Calculated properties

| compound | symmetry | system | functional | remark | result | lab value |
|---|---|---|---|---|---|---|
| Ag5Au | #189 | - | GAM | - | DOS within ~0.2 eV of E_F 0.287 states/eV per atom | - |
| bismuth telluride | #62 | - | rVV10 | doubtful | average electron effective mass 0.10 m0 | Bi2Te3 (tetradymite, R-3m): electron mass = 0.58 m_e (density-of-states) |
| Ti8C5 | R-3m | Zr substituting for Ti (4-fold site), 12.5% Zr | GGA-PBEsol | - | DOS within ~0.4 eV of E_F 0.526 states/eV per atom | - |
| AuVNb2 | #123 | (1 1 0)-oriented surface, 9.1 Å thick film | HSE | - | workfunction 4.27 eV | - |